DFT results

DFT-r2SCAN predicts that Zr substituting for Ni at the Σ9 (221)[1-10] symmetric tilt grain boundary in CsCl-type NiAl (zirconium at an areal density of one atom per 0.25 nm² of interface, tensile loading normal to the interface at 0 K, transverse lattice held constant, 56-site bicrystal with a minimum width of 4.0 Å and interfaces 14 Å apart, strain based on the impurity-free bicrystal's length) (remark: a lower structure of the boundary may exist) has a distance between the Al-Ni neighbours that the load stretches most (at 0% strain) of 2.61 Å, a radius of the largest cavity at a strain of 0%, from its centre to the nearest nucleus of 2.0 Å, a radius of the largest cavity at a strain of 18%, from its centre to the nearest nucleus of 2.6 Å and a largest lateral slip between neighbouring atoms (at 18% strain) of 0.5 Å.